Task: estimate the RPBE result for Zr at the Cu(111)/TiN(111) coincidence interface with Ti-terminated TiN (0.66 nm² of interface per solute atom, surface cell ratio 4:3, relative rotation 30°, residual TiN strain -2.4% / -2.4%) (remark: not checked against measurements; an idealized interface, with no sites tried inside the TiN).
Answer: segregation energy at the most stable site, relative to a substitutional site in bulk Cu (negative = favorable segregation) -0.22 eV

Task: estimate the rev-vdW-DF2 result for Al(Me-amd)Cl2(ads) → AlCl2(ads) + Me-amd(ads) on CoAl(110) (Al/Co-terminated) (Me-amd: N,N'-dimethylacetamidinate) (remark: this method puts whole depositions too far uphill).
Answer: reaction energy E_rxn, non-interacting separate adsorbates 0.09 eV

Task: estimate the r²SCAN on r²SCAN+rVV10 geometries result for a free-standing (101) film of 8 cation layers cut from polar orthorhombic (Pca21) ZrO2 (polar axis c, 1×2 cell, with 3 × (F⁻ added on the positive face and O replaced by F on the negative face) per 74 Å² cell) (remark: not checked against measurements; includes the effect of the field from its faces' net charge).
Answer: area-normalized excess energy ΔE/2A (average of both faces, relative to the crystal and free HF and H2O at 0 K) 0.777 J/m2, E_form referenced to monoclinic P21/c bulk and free molecular HF and H2O at 0 K 274.8 meV per cation and reaction energy per pair of surface charges added to the bare film, consuming HF and releasing H2O (negative = favorable) -3.468 eV

Q: What does RPBE on rescaled r²SCAN geometries give for a Cl interstitial in copper dialuminide [I4/mcm, No. 140] (energetically preferred site, Cl with 4 neighboring Al, referenced to Cl2 gas) (remark: not checked against measurements)?
A: The solution energy without ZPE correction is 1.34 eV and the ZPE-corrected solution energy (ZPE from r2SCAN) is 1.36 eV.